DFT results

Task: estimate the r2SCAN ΔSCF on r2SCAN+rVV10 geometries result for an S atom (in OS; bonded to O, and to 2 Ru of the surface) of reacted SOCl2 (split into OS (on Ru) and 2 × Cl (on Ru)) on pristine ruthenium (0001) substrate (coverage 0.99 × 10¹⁴ cm⁻²) (remark: not checked against measurements; other products may be lower).
Answer: S 2p3/2 binding energy plus the adsorbate-free surface's work function, minus the 2p3/2 binding energy of S bonded to O and 2 Cl in gas-phase SOCl2 -6.57 eV, initial-state part of the S 2p3/2 shift (relative to S bonded to O and 2 Cl in gaseous SOCl2, after adding the adsorbate-free surface's work function) -2.83 eV and final-state (screening) part of the S 2p3/2 shift (relative to S bonded to O and 2 Cl in gaseous SOCl2, after adding the adsorbate-free surface's work function) -3.74 eV

Q: What does PBEsol ΔSCF on r2SCAN+rVV10 geometries give for an S atom (bonded to O and Si of the surface) of reacted atomic S (turned into HOS (with OH from the slab, on Si)) on α-cristobalite SiO2(101) slab with single (Q3) silanols at a coverage of 4.9 nm⁻² (coverage 0.61 × 10¹⁴ cm⁻²) (remark: not checked against measurements; other products may be lower)?
A: The S 2p3/2 BE shift from S with 2 bonded H neighbors in H2S vapor is -0.66 eV.